Task: estimate the DFT-PBEsol result for InAlPSb in R3m (-3.6% biaxial strain in the (0001) plane, other dimensions held).
Answer: average DOS within approximately ±0.2 eV of the Fermi level 0.163 states/eV per atom, mean Fermi speed 4.328 10⁵ m/s, strain energy per atom 29.17 meV atom⁻¹ and avg. in-plane stress (+ = tension) -4.908 GPa

Task: estimate the DFT-PBEsol result for intermetallic MgScAg₂ in Fm-3m (on the lattice of MgScCu2).
Answer: average DOS within approximately ±0.2 eV of the Fermi level 0.547 states/eV per atom, mean Fermi speed 5.789 10⁵ m/s, Drude ħω_p (rms average over x, y and z) 5.778 eV and ⟨ρλ⟩ (orientational average) 9.442 10⁻¹⁶ Ω m²

Q: What does DFT-PBEsol give for molybdenum monophosphide in Cmcm?
A: The average DOS within approximately ±0.2 eV of the Fermi level is 0.592 states/eV per atom and the mean Fermi speed is 5.055 10⁵ m/s.

Task: estimate the DFT-r2SCAN result for Ta2HfSi2C5 in P3m1.
Answer: average DOS within approximately ±0.2 eV of the Fermi level 0.251 states/eV per atom

Q: What does DFT-r2SCAN give for intermetallic Rh₂CuGa in Fm-3m?
A: The average DOS within approximately ±0.2 eV of the Fermi level is 0.897 states/eV per atom, the mean Fermi speed is 3.847 10⁵ m/s, the Drude ħω_p (rms average over x, y and z) is 6.187 eV and the ⟨ρλ⟩ (orientational average) is 7.361 10⁻¹⁶ Ω m².

Q: What does DFT-r2SCAN give for the scandium titanium gallium carbide Sc₂TiGaC in P4/mmm?
A: The average DOS within approximately ±0.2 eV of the Fermi level is 0.453 states/eV per atom.

Q: What does rMS-RPBEl give for the chromium telluride Cr₅Te in Cmmm (at 8 GPa)?
A: The average DOS within approximately ±0.2 eV of the Fermi level is 0.633 states/eV per atom.

Task: estimate the DFT-PBEsol result for the potassium tantalum ruthenium oxide K₂TaRuO₆ in Fm-3m.
Answer: average DOS within approximately ±0.2 eV of the Fermi level 0.441 states/eV per atom, spin polarization near E_F 22.92 % and maximum spin magnetic moment on a single atom 0.729 Bohr magnetons